At the HSE06 level, an Ir$_{4}$CuGa$_{3}$(100) slab (space group I4/mmm, #139) (8.5 Å slab) shows a WF of 5.01 eV.